Calculated properties

a (Al2Ga)≡N• dangling bond near the Si$_{3}$N$_{4}$/polar Al$_{0.25}$Ga$_{0.75}$N interfaces (0.8 Å into the Al0.25Ga0.75N from interface 2, the N face, (000-1), of Al0.25Ga0.75N against Si3N4, total charge 0, reaction: N-H + H′2 → N-H′ + HH′) was studied in HSE06 (remark: one path at one site in one model; an end point may not be fully relaxed; more than one step, with one saddle converged; not checked against measurements), where its relative energy of the transition structure (zero: neutral passivated defect alone + gaseous H$_{2}$) equals 1.34 eV. an N dangling bond (backed by two Si) near the interface of Si3N4 on the polar faces of GaN (2.4 Å into the amorphous Si3N4 from interface 2, the N face, (000-1), of GaN against Si3N4, total charge 0, reaction: N-H + H′2 → N-H′ + HH′) was studied in HISS (remark: one path at one site in one model; an end point may not be fully relaxed; more than one step, with one saddle converged; not checked against measurements), where its relative energy of the transition structure (zero: neutral passivated defect alone + gaseous H$_{2}$) equals 1.56 eV. a Ga dangling bond backed by two As atoms and one O atom near the Al$_{2}$O$_{3}$ interface with the cation-terminated (001) face of In$_{0.5}$Ga$_{0.5}$As (0.5 Å into the In0.5Ga0.5As from interface 2, the lower cation-terminated (001) face of In0.5Ga0.5As against Al2O3, total charge 0, reaction: Ga-H + H′2 → Ga-H′ + HH′) was studied in HSE06 (remark: one path at one site in one model; not checked against measurements), where its relative energy of the transition structure (zero: neutral passivated defect alone + gaseous H$_{2}$) equals 1.02 eV and its E$_{FS}$ relative to isolated neutral passivated site + H$_{2}$(g) equals 0.25 eV. a Ga dangling bond (backed by two As and one O) near the interface of Al2O3 on Ga-terminated GaAs(001) (0.8 Å into the GaAs from interface 1, the upper cation-terminated (001) face of GaAs against Al2O3, total charge 0, reaction: Ga-H + H′2 → Ga-H′ + HH′) was studied in HISS (remark: one path at one site in one model; a doubtful saddle; no saddle lies above both ends; not checked against measurements), where its relative energy of the transition structure (zero: neutral passivated defect alone + gaseous H$_{2}$) equals 1.67 eV.